{"compound": "interstitial C at the asymmetric 33.6° grain boundary (-2 -13 5)/(-3 -3 2) (Σ33) in bcc Mo", "system": "site ranked 24 of 76 from the most stable by a learned potential, 0.72 solute atoms per nm²", "method": "r2SCAN + Landauer transport", "remark": "this method missed its lab check on pure metals' clean boundaries", "solute contribution to the specific grain boundary resistance [fΩ m²]": 0.071, "specific resistance (resistance × area) [fΩ m²]": 0.909, "average probability that an electron coming from the (-2 -13 5) grain is reflected [%]": 52.8, "average probability that an electron coming from the (-3 -3 2) grain is reflected [%]": 52.1, "Landauer conductance per unit area [×10¹⁵ S/m²]": 0.5771}
{"compound": "titanium at a coherent Σ3 (111)[1-10] twin boundary in face-centered cubic copper", "system": "replacing Cu, 1.51 solute atoms per nm²", "method": "LAK + Landauer transport", "remark": "the same calculation in r2SCAN missed its lab check on pure metals' clean boundaries; the solute hardly binds there; the solute's site lies off the boundary plane; may not be converged", "solute contribution to the specific grain boundary resistance [fΩ m²]": 0.248, "specific resistance (resistance × area) [fΩ m²]": 0.274, "average probability of electron reflection [%]": 23.4, "Landauer conductance per unit area [×10¹⁵ S/m²]": 0.8551}
{"compound": "Mo at the Σ7 (21-30)[0001] STGB in hcp Ru", "system": "replacing Ru, 3.28 solute atoms per nm²", "method": "r2SCAN + Landauer transport", "remark": "this method missed its lab check on pure metals' clean boundaries; may not be converged", "solute contribution to the specific grain boundary resistance [fΩ m²]": 0.104, "specific resistance (resistance × area) [fΩ m²]": 0.680, "average probability of electron reflection [%]": 49.9, "Landauer conductance per unit area [×10¹⁵ S/m²]": 0.7340}
{"compound": "RuAl (CsCl structure) Σ3 (112)[1-10] STGB containing Mg substituted for Al", "system": "solute concentration per unit boundary area: 4.59 nm⁻²", "method": "PBEsol + Landauer transport", "remark": "the same calculation in r2SCAN missed its lab check on pure metals' clean boundaries; may not be converged", "solute contribution to the specific grain boundary resistance [fΩ m²]": 0.1, "specific resistance (resistance × area) [fΩ m²]": 0.722, "average probability of electron reflection [%]": 49.7, "Landauer conductance per unit area [×10¹⁵ S/m²]": 0.6882}